Calculated properties

RPBE on rescaled r²SCAN geometries gives a free-standing 1.7 nm thick (100) film of CuAl2 (I4/mcm) (17 atomic layers, both faces Al-terminated and cut 1.09 Å above the next Al layer, 300 K, current along [010]) (remark: not checked against measurements) a width-normalized ballistic conductance at ΔEF = -0.2 eV of 17.4 G₀/nm, a width-normalized ballistic conductance at ΔEF = -0.1 eV of 17.1 G₀/nm, a width-normalized ballistic conductance at ΔEF = +0.1 eV of 19.1 G₀/nm and a width-normalized ballistic conductance at ΔEF = +0.2 eV of 19.3 G₀/nm.